Simulation summary

* FeRhCoGa [F-43m, #216]: DFT (PBEsol) lowest optical-branch frequency at the BZ center (negative for an imaginary mode) 209.0 cm⁻¹
* Co$_3$PdNi$_3$ [I4mm, #107]: DFT (PBEsol) lowest optical-branch frequency at the BZ center (negative for an imaginary mode) 92.04 cm⁻¹